| formula | space group | functional | remark | result |
|---|---|---|---|---|
| TiAl deposited on InAs (001) | - | r²SCAN with HSE06 band edges | this method failed a lab check: a barrier's change between two contacts on one III–V crystal; this method failed a lab check: a barrier's change between two nitrides or other such compounds on Si or Ge | electron barrier -0.520 eV; hole barrier 0.769 eV |
| Zr(0001) on KMgF3(110) (cubic perovskite structure) | - | r²SCAN+rVV10 | this method failed a lab check: a work of adhesion's change between two substrates | work of separation 0.990 J/m²; work of adhesion (at most twice the metal's surface energy) 0.990 J/m²; contact angle 119 degrees |
| hexagonal Co (0001) deposited on TaN (101̄0) (P6̄m2) | - | r²SCAN+rVV10 | - | work of separation 2.73 J/m²; shortest distance across 1.93 Å; contact potential -0.241 eV |
| monoclinic TlY₂BiTa₂O₁₂ | P2/c | DFT (r2SCAN) | - | formation energy -2.65 eV/atom |
| cubic BaSnO₃ (110) deposited on cubic Y₂Ti₂O₇ (110) | - | r²SCAN+rVV10 | - | work of separation 1.44 J/m²; shortest distance across 1.81 Å; interface dipole 0.498 eV |
| interface of Si with GeSn (Sn content 9.375%), (001) orientation, at the in-plane lattice constant of Si₀.₇₂Ge₀.₂₈ | - | HSE06 + SOC | - | electron barrier from the first layer into the second 0.503 eV; hole barrier from the first layer into the second -1.15 eV; calculated first layer's gap 0.940 eV; calculated second layer's gap 0.296 eV |
| (011̄1)-oriented trigonal ordered KBa₀.₅Ca₀.₅NbO₄ surface | P3̄m1 | DFT (r2SCAN) | - | ionization potential 4.55 eV |
| interface between a-La₀.₅Y₀.₅O₀.₉₁N₀.₃₉ and 4H-SiC | - | r²SCAN with hybrid band edges | a learned potential made the glass; this method failed a lab check: barrier for electrons | electron barrier -0.0810 eV |
| B2 TbMg (100) deposited on monoclinic CuAl (001) | - | r²SCAN+rVV10 | - | work of separation 3.15 J/m²; shortest distance across 2.65 Å; contact potential -1.56 eV |
| R-3 ZnPdF6(01-12) on R-3 MgPdF6(01-12) | - | r²SCAN+rVV10 | - | work of separation 1.11 J/m²; shortest distance across 1.99 Å; interface dipole -0.0108 eV |
| cubic KBr (100) grown on orthorhombic Te₂SO₇ (010) | - | r²SCAN+rVV10 with HSE06 band edges | - | valence offset (film less substrate) 2.59 eV; conduction offset (film less substrate) 3.28 eV |
| LaAl0.25Y0.75O3/LaScO3 on LaScO3(001) | - | a dielectric-dependent hybrid + SOC | this method failed a lab check: barrier for electrons | electron barrier from the first layer into the second -0.551 eV |
| MoTe2 on Mo0.5W0.5Se2 | - | r²SCAN+rVV10 with HSE06 band edges | this method failed a lab check: barrier for holes | hole barrier from the lower sheet into the upper -0.339 eV |
| Er deposited on ZnSe (001) | - | r²SCAN with HSE06 band edges | this method failed a lab check: a barrier's change between two contacts on one III–V crystal; this method failed a lab check: a barrier's change between two nitrides or other such compounds on Si or Ge; 4f levels left out | electron barrier 0.134 eV; hole barrier 2.16 eV |
| R-3m CuAlO2(01-12) on R-3m CuGaO2(01-12) | - | r²SCAN+rVV10 | - | work of separation 2.42 J/m²; shortest distance across 1.89 Å; interface dipole -0.111 eV |
| Fm-3m BaF2(111) on Immm CsO(010) | - | r²SCAN+rVV10 | - | work of separation 0.547 J/m²; shortest distance across 2.58 Å; interface dipole 0.867 eV |